With r2SCAN ΔSCF on r2SCAN+rVV10 geometries, we obtain for a Zn atom (in HOZn; bonded to O, and to 3 O of the surface) of the adsorbed product of the step O-ZnEt* + H2O → O-Zn(OH)* + C2H6 (earlier: ZnEt2 binds at O-H and loses Et as C2H6) on amorphous InGaZnO4 with 6.9 OH per nm² (coverage 0.86 per nm²) (remark: its lab check passed, but had no case like this; one small patch, and a learned potential made the glass; the surface is metastable, as it has a lower form; the product may have lower forms) a core-level Zn 2p3/2 binding-energy shift (relative to the substrate's own line) of 0.98 eV, an initial-state part of the Zn 2p3/2 shift (relative to the substrate's own line) of 0.63 eV and a final-state (screening) part of the Zn 2p3/2 shift (relative to the substrate's own line) of 0.35 eV.